formula	symmetry	case	functional	remark	result
Zn$_{4}$Pt$_{2}$GaSi	P$\bar{6}$m2	-	HSE06	-	density of states within about 0.2 eV of the Fermi level 0.134 states/eV per atom
Cs$_{2}$SeI$_{4}$	I4/mmm	-	SCAN+rVV10	doubtful	hole mass (harmonic mean over directions) 4.206 m_e
α-MgCl2	R-3m	+1.8% shear strain between [1-100] and [11-20]	PBEsol+D3	without LO-TO splitting	highest zone-center phonon frequency 362 cm-1
MgTiF$_{6}$	Fm$\bar{3}$m	-	PBEsol	-	lowest optical phonon at the zone centre (negative if imaginary) 14.86 cm⁻¹; mean electronic relative permittivity 2.224; long-wavelength refractive index (mean over directions) 1.492; birefringence (extraordinary less ordinary index) 0.000
SrGeAs$_{2}$O$_{8}$	C2/m	-	mBEEF	-	mean electron effective mass 0.48 m_e
MgLiAgTiSe$_{4}$	I$\bar{4}$	-	PBEsol	-	volume 24.7 Å³/atom
LiScAuAl	F$\bar{4}$3m	-	HSE12s	-	mean electron effective mass 0.62 m_e
Ga$_{3}$AsSb$_{2}$	P3m1	at a pressure of 4 GPa	HISS+SOC	doubtful	calculated band gap 0.29 eV
HfTa$_{2}$N	P4/nmm	-	PET-OMat-S (machine-learned potential)	-	shear modulus (Hill average) 82.97 GPa; Young's modulus (Hill average) 219.3 GPa; elastic constant C11 286.4 GPa; elastic constant C12 148.2 GPa; elastic constant C13 164.1 GPa; elastic constant C33 322.4 GPa
AsSeCl	P3m1	-	r2SCAN+D3(BJ)	-	volume 23.9 Å³/atom
Sc3AlN4	I4/mmm	+0.5% biaxial strain in the (001) plane	HSE06	-	strain normal to the (001) plane -0.311 %
NbIr$_{3}$	P6$_{3}$/mmc	lattice parameters set to WIr$_{3}$ values	LDA	doubtful	density of states within about 0.2 eV of the Fermi level 0.351 states/eV per atom
Ag$_{2}$ZnSiTe$_{4}$	I$\bar{4}$	-	PBEsol	-	bulk modulus 51 GPa
BaMgAl$_{3}$	F222	-	MS2	-	density of states within about 0.4 eV of the Fermi level 0.332 states/eV per atom
ordered Ba$_{0.5}$Sr$_{0.5}$In$_{2}$O$_{4}$	Pm	-	r2SCAN+D3(BJ)	-	mean electron effective mass 0.32 m_e
NiCu$_{3}$	Pmmm	-	MS-B86bl	-	density of states within about 0.2 eV of the Fermi level 0.532 states/eV per atom; mean Fermi velocity 4.579 10⁵ m/s; energy relative to the I4/mmm structure -1.27 meV/atom
V$_{2}$AuCu	P4/mmm	-	MACE-MPA-0 (machine-learned potential)	-	shear modulus (Hill average) 65.66 GPa; Young's modulus (Hill average) 172.9 GPa; elastic constant C11 274.2 GPa; elastic constant C12 88.23 GPa; elastic constant C13 121.9 GPa; elastic constant C33 205.2 GPa
AuCuIn$_{2}$Te$_{4}$	I$\bar{4}$2m	-	PBEsol	-	volume 31.0 Å³/atom
Cd$_{3}$Zn$_{4}$S$_{6}$Se	R3m	-	PBEsol	-	formation energy -0.70 eV/atom
La2ZnIn3	Cm	-	r2SCAN	-	formation energy -0.62 eV/atom
NbNi3	Pmmn	-1% uniaxial strain along [010]	v2-sregTM	-	density of states within about 0.2 eV of the Fermi level 0.643 states/eV per atom
PbGe$_{3}$	R$\bar{3}$m	lattice parameters set to SnGe$_{3}$ values	PBEsol	-	density of states within about 0.2 eV of the Fermi level 0.128 states/eV per atom
LiSb3O4F2	Amm2	-	PBEsol+D3	-	volume 15.0 Å³/atom
IrPSe	Pmn2$_{1}$	-	r2SCAN	-	mean electron effective mass 0.54 m_e